DFT results

[r2SCAN+rVV10] K₂MgTiO₄(100) [#29]: surface energy σ = 0.96 J/m²
[r2SCAN+rVV10] orthorhombic SiS₂(110): surface energy σ = 0.11 J/m²
[r²SCAN] NaLi₅Ni₆Sn₆(101) [#11], spin-restricted: surface energy σ = 0.72 J/m²
[r²SCAN] LaNi₆Ge₄(0001) [#187], spin-restricted: surface energy σ = 1.44 J/m²
[r²SCAN] CuSbTe(301) [#62]: surface energy σ = 0.34 J/m²
[r²SCAN] Hf10Ge7 [P-31m], (11-21) surface: surface energy σ = 1.92 J/m²
[r²SCAN] Li₃Ag₂AuGa₄Al₂O₁₂(010) [#12]: surface energy σ = 1.42 J/m²
[r²SCAN] Mg₆AgGa₃(113) [#11]: surface energy σ = 0.69 J/m²
[r2SCAN+U+rVV10] NbVO₅(001) [#85]: surface energy σ = 0.52 J/m²
[r²SCAN] W₂TeS₃(11-20) [#156]: surface energy σ = 1.51 J/m²
[r²SCAN] AgTaO3 [R-3c], (02-21) surface: surface energy σ = 1.00 J/m²
[r²SCAN] SrSnAs2 [R-3m], (0001) surface: surface energy σ = 0.46 J/m²
[r²SCAN] ScHfZr3C4Sb [P63mc], (0001) surface: surface energy σ = 1.21 J/m²
[r²SCAN] ZrTiCo₄(111) [#216]: surface energy σ = 2.53 J/m²
[r²SCAN] Zr6Pd2Zn [I4/mmm], (001) surface: surface energy σ = 1.65 J/m²
[r²SCAN] LiLa₃SiS₇(20-21) [#173]: surface energy σ = 0.71 J/m²